Q: What does revTPSS give for PdCu$_5$P [P4/mmm, No. 123]?
A: The mean density of states in a window of roughly ±0.2 eV centred on E$_F$ is 0.420 states/eV per atom.